compound	theory	nearest surface Zr distance from adsorbate Al [Å]	shortest Al-Al bond length at the adsorbate/surface interface [Å]	nearest surface Al distance from adsorbate Cl [Å]	nearest surface Al distance from adsorbate I [Å]	r(Al–Cl) within the adsorbate [Å]	r(Al–I) within the adsorbate [Å]
AlClI adsorbed on Al-terminated D023-ZrAl<sub>3</sub>(110)	rev-vdW-DF2	2.70	2.91	2.63	3.02	2.24	2.63